Calculated properties

Task: estimate the r2SCAN meta-GGA result for ZrNbO₄ in C2/m, No. 12.
Answer: stiffness coefficient c44 24.0 GPa, stiffness coefficient c55 36.4 GPa, stiffness coefficient c66 36.4 GPa, stiffness coefficient c15 1.6 GPa, stiffness coefficient c25 0.0 GPa and stiffness coefficient c35 0.4 GPa

Q: What does r2SCAN meta-GGA give for Ca₆Si₂O in P2₁/c, No. 14?
A: The stiffness coefficient c46 is 0.5 GPa.

Q: What does r2SCAN meta-GGA give for La₂CuAu₄Al₃ in P-4m2, No. 115?
A: The stiffness coefficient c11 is 151 GPa, the stiffness coefficient c12 is 59.3 GPa, the stiffness coefficient c13 is 90.7 GPa, the stiffness coefficient c33 is 137 GPa, the stiffness coefficient c44 is 30.7 GPa and the stiffness coefficient c66 is 13.1 GPa.

Task: estimate the r2SCAN meta-GGA result for Fe₄Ni₇Rh in P-1, No. 2.
Answer: stiffness coefficient c11 356 GPa, stiffness coefficient c12 168 GPa, stiffness coefficient c13 97.1 GPa, stiffness coefficient c22 280 GPa, stiffness coefficient c23 149 GPa and stiffness coefficient c33 336 GPa

Task: estimate the r2SCAN+rVV10 result for C₈H₂₀Cu₄N₂O₁₈P₄ in P-1, No. 2.
Answer: stiffness coefficient c24 -29.3 GPa, stiffness coefficient c25 -1.5 GPa, stiffness coefficient c26 -5.2 GPa, stiffness coefficient c34 -15.0 GPa, stiffness coefficient c35 -1.0 GPa and stiffness coefficient c36 -2.9 GPa

Task: estimate the r2SCAN+rVV10 result for BaAg2SnSe2S2 in C2.
Answer: stiffness coefficient c44 18.7 GPa, stiffness coefficient c55 20.5 GPa, stiffness coefficient c66 15.9 GPa, stiffness coefficient c15 -9.8 GPa, stiffness coefficient c25 -7.9 GPa and stiffness coefficient c35 -11.0 GPa

Task: estimate the r2SCAN+rVV10 result for Sc₂TiTe₄ in C2/m, No. 12.
Answer: stiffness coefficient c46 1.1 GPa

Q: What does r2SCAN meta-GGA give for Zr2Al3Si2 in C2/m?
A: The stiffness coefficient c44 is 95.7 GPa, the stiffness coefficient c55 is 76.3 GPa, the stiffness coefficient c66 is 74.5 GPa, the stiffness coefficient c15 is -12.0 GPa, the stiffness coefficient c25 is 16.4 GPa and the stiffness coefficient c35 is -4.6 GPa.

Task: estimate the r2SCAN meta-GGA result for RhV₂Se₄ in C2/m, No. 12.
Answer: stiffness coefficient c44 52.3 GPa, stiffness coefficient c55 41.0 GPa, stiffness coefficient c66 47.6 GPa, stiffness coefficient c15 -13.5 GPa, stiffness coefficient c25 5.6 GPa and stiffness coefficient c35 10.2 GPa

Task: estimate the r2SCAN meta-GGA result for Rh₃Se₈ in R-3, No. 148.
Answer: stiffness coefficient c11 155 GPa, stiffness coefficient c12 53.8 GPa, stiffness coefficient c13 57.9 GPa, stiffness coefficient c33 141 GPa, stiffness coefficient c44 68.5 GPa and stiffness coefficient c14 14.0 GPa

Task: estimate the r2SCAN meta-GGA result for TiNiIrAl in F-43m.
Answer: stiffness coefficient c11 276 GPa, stiffness coefficient c12 179 GPa and stiffness coefficient c44 133 GPa

Task: estimate the r2SCAN+rVV10 result for RbAuPo in Pmma, No. 51.
Answer: stiffness coefficient c44 4.8 GPa, stiffness coefficient c55 20.0 GPa and stiffness coefficient c66 10.9 GPa

Q: What does r2SCAN meta-GGA give for MgCr6Ge6 in Amm2?
A: The stiffness coefficient c11 is 242 GPa, the stiffness coefficient c12 is 41.2 GPa, the stiffness coefficient c13 is 52.8 GPa, the stiffness coefficient c22 is 155 GPa, the stiffness coefficient c23 is 30.8 GPa and the stiffness coefficient c33 is 172 GPa.

Task: estimate the r2SCAN+U result for CoAlF₆ in P-1, No. 2.
Answer: stiffness coefficient c11 88.1 GPa, stiffness coefficient c12 -18.2 GPa, stiffness coefficient c13 35.0 GPa, stiffness coefficient c22 90.6 GPa, stiffness coefficient c23 38.4 GPa and stiffness coefficient c33 154 GPa

Q: What does r2SCAN meta-GGA give for Hf₂Ni₃Rh₃ in Pmmm, No. 47?
A: The stiffness coefficient c11 is 318 GPa, the stiffness coefficient c12 is 145 GPa, the stiffness coefficient c13 is 177 GPa, the stiffness coefficient c22 is 305 GPa, the stiffness coefficient c23 is 163 GPa and the stiffness coefficient c33 is 317 GPa.

Q: What does r2SCAN+rVV10 give for C₆H₅CuN₄O₂S in P2₁/c, No. 14?
A: The stiffness coefficient c11 is 62.7 GPa, the stiffness coefficient c12 is 13.0 GPa, the stiffness coefficient c13 is 22.9 GPa, the stiffness coefficient c22 is 36.0 GPa, the stiffness coefficient c23 is 12.8 GPa and the stiffness coefficient c33 is 17.8 GPa.

Q: What does r2SCAN meta-GGA give for MgZr₅P₆ in C2/m, No. 12?
A: The stiffness coefficient c44 is 101 GPa, the stiffness coefficient c55 is 102 GPa, the stiffness coefficient c66 is 79.4 GPa, the stiffness coefficient c15 is -35.4 GPa, the stiffness coefficient c25 is 36.8 GPa and the stiffness coefficient c35 is -0.5 GPa.

Q: What does r2SCAN meta-GGA give for Ba2In2Ga in C2/m?
A: The stiffness coefficient c46 is -1.4 GPa.

Task: estimate the r2SCAN meta-GGA result for SrIn(BO₃)₂ in R-3, No. 148.
Answer: stiffness coefficient c15 -12.3 GPa

Task: estimate the r2SCAN meta-GGA result for BiInTa₂O₈ in P-1, No. 2.
Answer: stiffness coefficient c24 6.7 GPa, stiffness coefficient c25 -5.5 GPa, stiffness coefficient c26 -6.8 GPa, stiffness coefficient c34 -5.5 GPa, stiffness coefficient c35 -11.7 GPa and stiffness coefficient c36 -3.1 GPa

Task: estimate the r2SCAN meta-GGA result for TiTaNb2 in P4/mmm.
Answer: stiffness coefficient c11 188 GPa, stiffness coefficient c12 125 GPa, stiffness coefficient c13 125 GPa, stiffness coefficient c33 200 GPa, stiffness coefficient c44 26.6 GPa and stiffness coefficient c66 35.9 GPa

Task: estimate the r2SCAN+rVV10 result for C₄H₇ON in P-1, No. 2.
Answer: stiffness coefficient c44 10.0 GPa, stiffness coefficient c55 14.9 GPa, stiffness coefficient c66 6.0 GPa, stiffness coefficient c14 1.8 GPa, stiffness coefficient c15 -5.8 GPa and stiffness coefficient c16 -2.1 GPa

Q: What does r2SCAN meta-GGA give for BaSc₂O₄ in Cmcm, No. 63?
A: The stiffness coefficient c44 is 92.8 GPa, the stiffness coefficient c55 is 66.8 GPa and the stiffness coefficient c66 is 53.0 GPa.

Q: What does r2SCAN meta-GGA give for TaNb₂Zn in P4/mmm, No. 123?
A: The stiffness coefficient c11 is 219 GPa, the stiffness coefficient c12 is 181 GPa, the stiffness coefficient c13 is 122 GPa, the stiffness coefficient c33 is 239 GPa, the stiffness coefficient c44 is 62.9 GPa and the stiffness coefficient c66 is 77.7 GPa.